Compound & Symmetry & Theory & Result \\
\hline
Zn3NiSc2 & R-3m, #166 & LDA & density of electronic states g(E) within roughly 0.2 eV on either side of the Fermi level 0.713 states/eV per atom \\
ZnHgSTe & R3m, #160 & PBEsol & heat of formation -0.3 eV atom⁻¹ \\
Mg2Zn3S5 & R3m & M08-SO & calculated lowest direct band-gap energy E_dir 5.373 eV \\
AuHg2BSe4 & I-4 & r²SCAN & V/N 24 Å³/atom \\